Relaxed structures from a DFT study of B on Ga's site at the As core of the perfect 60° dislocation in GaAs (F-43m)

They can include metastable forms and reference structures, such as a clean host or a free molecule. Learned potentials proposed many of the starting structures, and made any amorphous part.

The defect in the dipole's cell (As288BGa287, charge -2), relaxed in r2SCAN:
576
Lattice="18.9511 -19.7375 -0.8986 22.6495 19.7375 0.508 0 0 16.0337" pbc="T T T"
As 24.821 -0.434 -0.231
As 23.016 -3.715 0.004
Ga 18.333 -2.88 -0.005
Ga 25.324 -2.874 0.004
Ga 23.183 -6.179 0.136
As 16.094 -3.749 0.084
As 20.645 -16.859 0.207
Ga 23.015 -16.026 0.214
As 23.188 -13.564 0.233
Ga 25.563 -12.805 0.233
As 25.611 -10.305 0.218
Ga 20.926 -9.454 0.219
As 20.873 -6.994 0.159
As 27.959 -6.933 0.2
Ga 16.262 -6.189 0.222
As 30.345 -3.44 0.176
As 11.029 -0.598 0.242
Ga 16.121 -16.029 0.267
As 16.273 -13.574 0.327
Ga 18.577 -12.738 0.265
As 18.62 -10.282 0.265
Ga 27.953 -9.453 0.265
Ga 30.301 -5.991 0.278
Ga 14.062 -9.472 0.386
As 14.004 -7.049 0.389
Ga 11.606 -2.964 0.381
As 11.778 -10.28 0.514
Ga 32.882 -2.736 0.497
Ga 9.457 -6.33 0.611
As 7.154 -7.039 0.726
As 9.44 -3.94 0.725
As 40.469 -0.433 0.65
As 33.529 -0.315 0.721
Ga 35.932 0.446 0.676
As 36.465 2.874 0.836
Ga 5.169 -2.852 0.881
Ga 8.166 0.343 0.992
Ga 1.249 0.439 1.028
Ga 32.131 3.967 1.011
Ga 34.437 7.048 0.963
As 5.739 -0.447 1.079
As 8.83 2.745 1.125
As 32.126 6.36 1.066
As 29.895 3.114 1.169
Ga 29.81 10.29 1.168
Ga 11.363 3.45 1.27
As 11.317 5.997 1.251
Ga 13.65 6.923 1.335
Ga 27.559 7.084 1.254
As 13.658 9.442 1.279
As 27.519 9.504 1.267
Ga 25.327 13.595 1.347
Ga 25.45 3.741 1.413
As 18.405 6.149 1.413
As 25.312 6.189 1.358
Ga 20.71 6.981 1.409
As 20.668 9.443 1.381
Ga 16.002 10.272 1.353
Ga 22.971 10.284 1.357
As 23.026 12.741 1.385
As 16.067 12.759 1.356
Ga 18.426 13.561 1.399
As 25.504 16.046 1.422
As 16.254 2.834 1.47
As 23.213 2.859 1.508
Ga 18.557 3.683 1.498
As 18.636 16.024 1.457
Ga 21.01 16.871 1.465
As 14.426 -0.538 1.551
As 21.36 -0.445 1.749
Ga 16.663 0.388 1.664
Ga 23.618 0.416 1.732
As 28.277 -0.357 1.776
As 19.516 -3.717 2.021
Ga 21.796 -2.886 1.98
Ga 30.287 0.883 2.029
As 26.608 -3.661 2.05
Ga 14.917 -2.923 2.065
Ga 28.957 -2.767 2.116
Ga 19.535 -16.025 2.221
Ga 22.041 -12.736 2.239
As 22.093 -10.272 2.225
Ga 24.429 -9.47 2.215
As 17.415 -7.01 2.226
As 24.393 -6.992 2.153
Ga 19.696 -6.172 2.156
Ga 26.719 -6.141 2.18
As 17.202 -16.879 2.256
As 19.71 -13.565 2.259
Ga 15.175 -12.724 2.346
As 29.121 -10.323 2.292
Ga 17.479 -9.456 2.275
As 31.48 -6.888 2.313
As 15.192 -10.287 2.375
Ga 12.853 -6.236 2.4
As 12.719 -3.818 2.37
Ga 10.629 -9.498 2.537
Ga 33.857 -6.119 2.456
As 34.03 -3.638 2.505
As 10.596 -7.095 2.59
Ga 36.463 -2.86 2.568
As 37.004 -0.43 2.666
Ga 39.381 0.42 2.665
Ga 6.067 -6.203 2.759
Ga 8.446 -3.078 2.793
Ga 32.579 0.718 2.766
As 6.151 -3.774 2.862
Ga 35.457 3.789 2.861
As 35.533 6.217 2.946
As 2.291 -0.414 3.045
As 33.167 3.083 2.983
As 9.026 -0.71 3.064
Ga 4.668 0.432 3.076
As 5.209 2.86 3.105
Ga 7.656 3.61 3.132
Ga 30.99 7.122 3.094
As 30.96 9.526 3.149
Ga 28.764 3.91 3.187
As 7.764 6.1 3.159
As 28.712 6.321 3.242
Ga 10.142 6.887 3.235
As 12.673 2.711 3.317
Ga 12.489 10.322 3.264
Ga 26.389 10.311 3.287
As 26.42 12.747 3.334
Ga 13.143 0.248 3.443
As 26.599 2.914 3.422
Ga 14.991 3.639 3.433
As 14.88 6.122 3.363
As 21.882 6.158 3.418
Ga 17.207 6.966 3.404
Ga 24.16 7.007 3.366
As 17.181 9.442 3.366
As 24.11 9.457 3.353
Ga 19.508 10.265 3.386
As 19.573 12.731 3.402
Ga 21.899 13.569 3.399
Ga 24.437 16.894 3.444
As 19.768 2.854 3.526
Ga 22.042 3.7 3.498
As 22.103 16.027 3.463
As 17.887 -0.445 3.718
Ga 20.152 0.406 3.712
Ga 27.048 0.494 3.729
As 24.82 -0.434 3.776
As 23.017 -3.718 4.012
Ga 18.327 -2.878 4.001
Ga 25.324 -2.875 4.013
Ga 23.185 -6.183 4.145
As 16.086 -3.748 4.088
As 20.65 -16.858 4.216
Ga 23.029 -16.029 4.213
As 23.191 -13.563 4.241
As 25.609 -10.286 4.235
Ga 20.928 -9.454 4.227
As 20.873 -6.994 4.167
As 27.96 -6.926 4.211
Ga 16.258 -6.188 4.228
As 30.347 -3.437 4.186
Ga 16.122 -16.032 4.274
As 16.275 -13.576 4.333
Ga 25.556 -12.775 4.259
Ga 18.579 -12.74 4.272
As 18.622 -10.284 4.272
Ga 27.955 -9.443 4.278
Ga 30.303 -5.986 4.289
Ga 14.057 -9.463 4.39
As 13.995 -7.038 4.389
Ga 11.633 -3.004 4.415
As 11.113 -0.635 4.366
As 11.772 -10.268 4.521
Ga 32.886 -2.736 4.505
Ga 9.466 -6.349 4.633
As 7.157 -7.042 4.738
As 40.447 -0.433 4.669
As 33.536 -0.316 4.728
Ga 35.941 0.443 4.683
As 9.459 -3.967 4.758
As 36.466 2.872 4.842
Ga 5.168 -2.852 4.893
Ga 32.131 3.969 5.019
Ga 34.435 7.058 4.971
As 5.721 -0.441 5.087
Ga 8.147 0.334 5.086
Ga 1.213 0.444 5.055
As 8.827 2.742 5.144
As 32.125 6.363 5.074
As 29.895 3.118 5.177
Ga 29.81 10.288 5.178
Ga 11.359 3.454 5.284
As 11.317 6.002 5.262
Ga 13.652 6.926 5.344
Ga 27.558 7.083 5.263
As 13.659 9.445 5.289
As 27.518 9.503 5.276
Ga 25.45 3.741 5.422
As 18.406 6.15 5.422
As 25.312 6.189 5.367
Ga 20.711 6.981 5.418
As 20.669 9.443 5.39
Ga 16.002 10.273 5.363
Ga 22.971 10.283 5.366
As 23.026 12.74 5.394
As 16.066 12.76 5.366
Ga 18.424 13.561 5.41
Ga 25.327 13.594 5.356
As 25.503 16.044 5.435
As 16.254 2.836 5.479
As 23.213 2.858 5.517
Ga 18.557 3.684 5.506
As 18.631 16.024 5.468
Ga 21.002 16.869 5.479
As 14.431 -0.535 5.565
Ga 16.666 0.388 5.679
Ga 23.617 0.416 5.739
As 21.36 -0.445 5.755
As 28.277 -0.356 5.783
As 19.515 -3.717 6.025
Ga 21.795 -2.887 5.986
Ga 30.287 0.885 6.032
As 26.608 -3.66 6.059
Ga 14.924 -2.921 6.079
Ga 28.957 -2.765 6.125
Ga 19.535 -16.024 6.227
Ga 22.041 -12.737 6.247
As 22.092 -10.273 6.234
Ga 24.429 -9.47 6.236
As 17.415 -7.012 6.23
As 24.393 -6.991 6.167
Ga 19.695 -6.172 6.162
Ga 26.719 -6.141 6.192
As 17.202 -16.878 6.265
As 19.71 -13.565 6.269
Ga 15.175 -12.723 6.35
As 29.12 -10.322 6.303
Ga 17.479 -9.458 6.28
As 31.479 -6.888 6.323
As 15.191 -10.286 6.377
Ga 12.86 -6.249 6.419
As 12.737 -3.836 6.403
Ga 33.856 -6.118 6.467
As 34.028 -3.637 6.516
Ga 10.63 -9.497 6.554
As 10.599 -7.094 6.619
Ga 36.461 -2.859 6.581
As 37.001 -0.43 6.682
Ga 39.378 0.421 6.688
Ga 6.07 -6.198 6.768
Ga 8.461 -3.074 6.816
Ga 32.579 0.717 6.769
As 6.161 -3.769 6.871
Ga 35.457 3.788 6.867
As 35.534 6.216 6.949
As 33.168 3.081 6.989
As 2.287 -0.413 7.055
Ga 4.661 0.438 7.087
As 5.207 2.863 7.115
Ga 7.655 3.612 7.148
Ga 30.991 7.122 7.103
As 9.029 -0.708 7.154
Ga 28.764 3.911 7.196
As 7.763 6.101 7.171
Ga 10.141 6.889 7.247
As 30.961 9.526 7.159
As 12.67 2.709 7.326
As 28.712 6.322 7.251
Ga 12.489 10.322 7.274
Ga 26.391 10.313 7.296
As 26.423 12.749 7.343
As 26.6 2.914 7.431
Ga 14.988 3.636 7.442
As 14.879 6.121 7.372
As 21.882 6.159 7.427
Ga 17.206 6.965 7.413
Ga 24.16 7.008 7.375
As 17.18 9.442 7.375
As 24.111 9.459 7.362
Ga 19.507 10.265 7.395
As 19.573 12.73 7.411
Ga 21.899 13.569 7.409
Ga 13.135 0.243 7.457
As 19.767 2.855 7.534
Ga 22.041 3.701 7.506
As 22.102 16.027 7.474
Ga 24.435 16.894 7.455
As 17.894 -0.446 7.728
Ga 20.156 0.407 7.721
Ga 27.048 0.494 7.737
As 24.82 -0.434 7.784
As 23.016 -3.714 8.019
Ga 18.334 -2.88 8.01
Ga 25.323 -2.874 8.02
As 16.097 -3.753 8.097
As 20.642 -16.858 8.225
Ga 23.013 -16.027 8.216
Ga 20.926 -9.454 8.235
As 20.872 -6.994 8.174
As 27.959 -6.932 8.221
Ga 16.264 -6.192 8.236
Ga 23.183 -6.178 8.153
As 30.346 -3.439 8.194
Ga 16.121 -16.029 8.282
As 16.272 -13.573 8.34
As 23.188 -13.565 8.252
Ga 25.563 -12.805 8.287
Ga 18.577 -12.738 8.279
As 18.619 -10.283 8.279
As 25.611 -10.306 8.253
Ga 27.952 -9.451 8.293
Ga 30.301 -5.989 8.299
Ga 14.063 -9.474 8.4
As 14.005 -7.051 8.402
Ga 11.641 -3.004 8.438
As 11.125 -0.633 8.437
As 11.78 -10.283 8.526
Ga 32.882 -2.736 8.515
As 7.16 -7.036 8.749
Ga 9.463 -6.326 8.658
As 40.462 -0.433 8.686
As 33.529 -0.314 8.737
Ga 35.932 0.446 8.693
As 9.456 -3.935 8.803
Ga 5.172 -2.848 8.9
As 36.465 2.874 8.85
Ga 32.132 3.966 9.027
Ga 34.438 7.046 8.976
As 5.722 -0.437 9.093
Ga 1.239 0.441 9.081
As 32.126 6.359 9.081
Ga 8.145 0.333 9.179
As 8.822 2.74 9.159
As 29.895 3.115 9.184
Ga 29.813 10.292 9.187
Ga 11.354 3.45 9.293
As 11.313 5.997 9.272
Ga 27.56 7.086 9.272
As 13.657 9.441 9.297
As 27.521 9.507 9.285
Ga 25.45 3.742 9.43
As 18.404 6.149 9.431
As 25.313 6.191 9.375
Ga 13.648 6.921 9.353
Ga 20.71 6.981 9.427
As 20.669 9.444 9.399
Ga 16 10.271 9.372
Ga 22.972 10.285 9.374
As 23.028 12.742 9.403
As 16.066 12.759 9.375
Ga 18.424 13.56 9.419
Ga 25.329 13.597 9.364
As 25.507 16.048 9.444
As 16.251 2.832 9.489
As 23.213 2.86 9.525
Ga 18.554 3.683 9.515
As 18.633 16.024 9.478
Ga 21.006 16.871 9.492
As 14.444 -0.547 9.565
Ga 16.673 0.385 9.689
Ga 23.619 0.417 9.748
As 21.361 -0.444 9.764
As 28.276 -0.358 9.792
As 19.518 -3.717 10.036
Ga 21.796 -2.885 9.996
Ga 30.285 0.883 10.044
As 26.607 -3.661 10.067
Ga 14.934 -2.93 10.087
Ga 28.956 -2.767 10.133
Ga 19.533 -16.021 10.238
As 22.091 -10.273 10.242
Ga 24.426 -9.466 10.239
As 17.417 -7.012 10.241
As 24.39 -6.989 10.173
Ga 19.697 -6.172 10.171
Ga 26.717 -6.141 10.199
As 17.2 -16.877 10.273
As 19.706 -13.562 10.277
Ga 22.037 -12.738 10.256
As 29.117 -10.341 10.313
Ga 17.479 -9.458 10.29
As 31.477 -6.895 10.331
Ga 15.175 -12.725 10.361
As 15.193 -10.289 10.39
Ga 12.868 -6.259 10.429
As 12.75 -3.848 10.413
Ga 33.853 -6.122 10.475
As 34.027 -3.64 10.523
Ga 10.635 -9.517 10.554
As 10.612 -7.118 10.614
Ga 36.459 -2.86 10.589
As 36.996 -0.429 10.688
Ga 39.372 0.423 10.692
Ga 6.074 -6.195 10.778
Ga 32.577 0.717 10.781
As 6.168 -3.761 10.877
Ga 8.449 -3.007 10.86
Ga 35.457 3.787 10.877
As 33.167 3.081 10.999
As 35.534 6.214 10.96
As 2.331 -0.413 11.085
Ga 4.726 0.439 11.122
As 5.184 2.867 11.117
Ga 30.991 7.118 11.11
Ga 7.636 3.526 11.186
Ga 28.765 3.908 11.203
As 7.766 6.041 11.201
As 30.962 9.521 11.166
As 12.664 2.695 11.327
As 28.712 6.319 11.259
Ga 10.133 6.861 11.266
Ga 12.484 10.312 11.284
Ga 26.392 10.316 11.305
As 8.957 -0.607 11.357
Ga 13.135 0.238 11.439
As 26.599 2.913 11.439
As 14.874 6.114 11.38
As 21.883 6.16 11.435
Ga 17.202 6.962 11.423
Ga 24.161 7.01 11.384
As 17.179 9.439 11.384
As 24.113 9.461 11.37
Ga 19.506 10.265 11.404
As 19.574 12.73 11.42
As 26.427 12.754 11.351
Ga 21.902 13.571 11.418
As 19.769 2.855 11.542
Ga 14.983 3.632 11.454
Ga 22.043 3.702 11.514
As 22.111 16.029 11.485
Ga 24.447 16.898 11.47
As 17.896 -0.446 11.739
Ga 20.158 0.408 11.731
Ga 27.048 0.493 11.746
As 24.82 -0.434 11.793
As 23.016 -3.714 12.029
Ga 18.336 -2.88 12.02
Ga 25.323 -2.874 12.029
As 16.099 -3.752 12.111
As 20.641 -16.856 12.234
Ga 23.015 -16.027 12.234
Ga 20.926 -9.454 12.244
As 20.872 -6.994 12.184
As 27.958 -6.932 12.227
Ga 16.265 -6.191 12.247
Ga 23.183 -6.179 12.161
As 30.345 -3.441 12.203
Ga 16.121 -16.03 12.292
As 23.186 -13.563 12.259
Ga 25.558 -12.79 12.276
Ga 18.576 -12.738 12.289
As 18.62 -10.283 12.29
As 25.608 -10.297 12.252
Ga 27.953 -9.451 12.295
Ga 30.3 -5.991 12.305
As 16.272 -13.575 12.351
Ga 14.063 -9.474 12.411
As 14.007 -7.052 12.416
Ga 11.643 -3.006 12.435
As 11.779 -10.281 12.539
Ga 32.882 -2.738 12.523
As 11.148 -0.629 12.457
Ga 9.472 -6.369 12.642
As 40.454 -0.431 12.687
As 33.527 -0.316 12.746
Ga 35.931 0.444 12.702
As 7.159 -7.045 12.754
As 9.476 -3.989 12.766
Ga 5.238 -2.792 12.904
As 36.465 2.873 12.86
Ga 32.132 3.966 13.036
Ga 34.438 7.048 12.988
As 5.972 -0.356 13.1
B 8.12 0.253 13.102
Ga 1.224 0.442 13.076
As 32.126 6.359 13.091
As 8.695 2.409 13.155
As 29.895 3.115 13.193
Ga 29.81 10.284 13.193
Ga 11.296 3.329 13.303
As 11.291 5.926 13.277
Ga 27.559 7.082 13.279
As 13.649 9.421 13.304
As 27.518 9.502 13.292
Ga 25.45 3.741 13.439
As 18.406 6.15 13.439
As 25.312 6.189 13.383
Ga 13.627 6.89 13.361
Ga 20.712 6.984 13.434
As 20.673 9.447 13.407
Ga 15.993 10.262 13.379
Ga 22.976 10.291 13.382
As 16.063 12.753 13.382
As 23.039 12.751 13.409
Ga 18.422 13.558 13.426
Ga 25.344 13.617 13.371
As 25.551 16.074 13.447
As 16.255 2.832 13.495
As 23.213 2.859 13.533
Ga 18.557 3.684 13.522
As 18.631 16.023 13.485
Ga 21.003 16.87 13.496
As 14.436 -0.54 13.577
Ga 16.668 0.384 13.696
As 21.362 -0.444 13.774
As 28.276 -0.357 13.8
Ga 23.619 0.416 13.757
As 19.518 -3.717 14.046
Ga 21.797 -2.886 14.005
As 26.607 -3.661 14.076
Ga 14.929 -2.921 14.096
Ga 28.956 -2.767 14.141
Ga 30.284 0.884 14.056
Ga 19.533 -16.021 14.247
Ga 24.426 -9.467 14.245
As 24.39 -6.989 14.181
Ga 19.698 -6.172 14.181
Ga 26.718 -6.141 14.206
As 17.2 -16.877 14.282
As 19.706 -13.562 14.286
Ga 22.037 -12.738 14.264
As 22.091 -10.273 14.25
As 29.118 -10.341 14.315
Ga 17.479 -9.457 14.3
As 17.417 -7.011 14.252
As 31.477 -6.896 14.338
Ga 15.175 -12.725 14.371
As 15.193 -10.29 14.4
Ga 12.863 -6.253 14.437
As 12.744 -3.84 14.42
Ga 33.854 -6.122 14.482
As 34.026 -3.64 14.532
Ga 10.633 -9.51 14.568
As 10.607 -7.11 14.626
Ga 36.459 -2.861 14.596
As 36.996 -0.43 14.696
Ga 39.372 0.422 14.699
Ga 6.061 -6.207 14.779
Ga 8.436 -3.071 14.777
Ga 32.577 0.718 14.79
As 6.148 -3.779 14.883
As 8.904 -0.661 14.895
Ga 35.457 3.788 14.886
As 2.348 -0.414 15.047
As 33.167 3.081 15.008
As 35.534 6.214 14.97
Ga 4.747 0.437 15.079
As 5.188 2.868 15.14
Ga 7.639 3.531 15.125
Ga 30.991 7.119 15.12
Ga 28.765 3.909 15.212
As 7.767 6.044 15.163
Ga 10.135 6.861 15.25
As 30.961 9.523 15.175
As 12.678 2.696 15.343
As 28.712 6.319 15.268
Ga 12.484 10.311 15.286
Ga 26.388 10.31 15.311
As 26.6 2.913 15.448
As 14.877 6.117 15.387
As 21.882 6.158 15.443
Ga 17.204 6.965 15.429
Ga 24.16 7.007 15.391
As 17.18 9.441 15.391
As 24.11 9.457 15.378
Ga 19.508 10.266 15.41
As 19.576 12.732 15.426
As 26.417 12.745 15.358
Ga 21.904 13.572 15.422
Ga 13.137 0.238 15.468
Ga 14.991 3.636 15.456
Ga 22.042 3.7 15.523
As 22.115 16.03 15.485
Ga 24.453 16.899 15.459
As 19.767 2.855 15.55
As 17.895 -0.447 15.745
Ga 20.157 0.408 15.739
Ga 27.048 0.493 15.755
